DFT results

| Compound | Symmetry | System | measured | Method | E$_{surf}$ [J m⁻²] |
|---|---|---|---|---|---|
| bcc In(110) | - | slab thickness = 7.9 Å | In (I4/mmm): mean surface energy 0.63 J/m² (generally measured just below melting point) | LDA | 0.5 |
| Fe2CoNi | P4/mmm | (110) surface, 6.8 Å film | - | EAM (force field) | 1.8 |
| Sr$_2$ZrTiO$_6$(100) | I4/m | slab thickness = 11.2 Å | - | PET-OMAD-S (machine-learned potential) | 1.1 |
| GaAl2Sb3 | Cm | (010) surface, 13.0 Å film | - | MACE-MPA-0 (machine-learned potential) | 0.5 |